Crystal; System; Theory; Remark; Core-level Ga 2p3/2 binding energy (from the vacuum level of the adsorbate-free surface, calibrated to one measured line) [eV]
bare, unpassivated (10-10) GaN; "surface Ga atom (bonded to 3 N, and to F of the adsorbate; 0.1 Å below the adsorbate-free surface's top heavy atom) beside intact adsorbed BF3, adsorbate coverage of 1.01 per nm²"; PBEsol ΔSCF on r2SCAN+rVV10 geometries; "its lab check passed, but had no case like this; partly dissociated, with a bond stretched by over 18%; its calibration, in a metal, may not carry over"; 1121.93
β-phase Ga2O3 (010) facet with a hydroxyl layer of 5.8 terminally bound and 5.8 bridge-bonded OH per nm²; "Ga atom (in CH2Ga; bonded to C, and to 3 O of the surface) of the adsorbed product of the step O-GaMe2* → O-Ga(CH2)* + CH4 (earlier: GaMe3 binds at O-H and loses Me as CH4), adsorbate coverage of 0.73 per nm²"; HSE06 ΔSCF on r2SCAN+rVV10 geometries; "its lab check passed, but had no case like this; its calibration, in a metal, may not carry over; the product may have lower forms"; 1122.99
bare, unpassivated (110) GaAs; "surface Ga atom (bonded to 3 As, and to O of the adsorbate; 0.4 Å below the adsorbate-free surface's top heavy atom) beside intact adsorbed RuO4, adsorbate coverage of 0.74 per nm²"; r2SCAN ΔSCF on r2SCAN+rVV10 geometries; "its lab check passed, but had no case like this; partly dissociated, with a bond stretched by over 18%; its calibration, in a metal, may not carry over; a bond of the surface opens"; 1121.42
am-InGaZnO4 with a surface OH concentration of 6.9 per nm²; "surface Ga atom (bonded to 4 O, and to N of the adsorbate; 0.9 Å below the adsorbate-free surface's top heavy atom) beside the adsorbed product of the step O-W(NtBu)2(NMe2)* + H2O → O-W(NtBu)2(OH)* + HNMe2 (earlier: W(NtBu)2(NMe2)2 binds at O-H and loses NMe2 as HNMe2), adsorbate coverage of 0.86 per nm²"; PBEsol ΔSCF on r2SCAN+rVV10 geometries; "its lab check passed, but had no case like this; one small patch, and a learned potential made the glass; the surface is metastable, as it has a lower form; its calibration, in a metal, may not carry over; the product may have lower forms"; 1121.57
AlN (10-10) face with all top aluminum sites singly occupied by OH and all top nitrogen sites singly occupied by hydrogen; Ga atom (bonded to 3 C, and to O of the surface) of intact adsorbed GaMe3, adsorbate coverage of 1.08 per nm²; PBEsol ΔSCF on r2SCAN+rVV10 geometries; "its lab check passed, but had no case like this; the surface is metastable, as it has a lower form; its calibration, in a metal, may not carry over"; 1120.86
silanol-terminated SiO2 (α-cristobalite, (101) face) with 4.9 single ≡Si–OH sites per nm²; Ga atom (bonded to 3 Br, and to O of the surface) of intact adsorbed GaBr3, adsorbate coverage of 0.61 per nm²; HSE06 ΔSCF on r2SCAN+rVV10 geometries; "its lab check passed, but had no case like this; its calibration, in a metal, may not carry over"; 1124.48
hydroxylated α-Al2O3(0001), with 15.3 bridging OH per nm²; "Ga atom (in CH3Ga; bonded to C, and to 3 O of the surface) of the adsorbed product of the step O-H* + O-GaMe2* → (O)2GaMe* + CH4 (earlier: GaMe3 binds at O-H and loses Me as CH4), coverage 0.73 per nm²"; r2SCAN ΔSCF on r2SCAN+rVV10 geometries; "its lab check passed, but had no case like this; its calibration, in a metal, may not carry over; the product may have lower forms"; 1121.21